Simulation summary

Task: estimate the DD-PBE0 result for nitrogen incorporated in place of oxygen in a low-density amorphous InGaZnO4 network (mass density 4.75 g/cm³) (O site originally coordinated by Ga (1.80 Å) and two Zn (1.91 and 2.10 Å)) (remark: a learned potential made the glass; not checked against measurements, and a related check on crystals missed; a single hole may be bound too weakly; one site in one model).
Answer: U_eff 1.02 eV

Task: estimate the PBEsol ΔSCF on r2SCAN+rVV10 geometries result for an S atom (bonded to H and C, and to Hf of the surface; donating an H bond to O) of intact adsorbed EtSH on (-111)-oriented monoclinic HfO2 after surface hydroxylation (2.3 × 10¹⁴ terminal and 2.3 × 10¹⁴ bridging OH groups/cm²) (surface concentration Γ = 0.76 nm⁻²) (remark: its lab check passed, but had no case like this).
Answer: S 2p3/2 XPS binding energy referred to the vacuum level of the surface before adsorption and calibrated to a single measured peak 168.16 eV

Q: What does DFT-HSE06 give for Mg on Si's site next to Sn on Si's site in α-quartz SiO2 in P3221 (net spin 0 μB at charge 0 and 1 μB at charge -1) (remark: it has rearranged away from the named sites)?
A: The (0/-1) thermodynamic transition level above the valence band edge is 3.25 eV and the (0/-1) thermodynamic transition level below the conduction band edge is 4.57 eV.

Task: estimate the r2SCAN+rVV10//rev-vdW-DF2 result for MoOI3(ads) on O-precovered Mo(110) with an O areal density of 8.0 × 10^14 cm⁻² (A = 1.12 nm²) (remark: the same calculation in rev-vdW-DF2 missed its lab check on clean surfaces; the layer rearranges into a higher form than its reference, and a lower one may exist).
Answer: adsorption energy, with more negative values meaning stronger binding -5.08 eV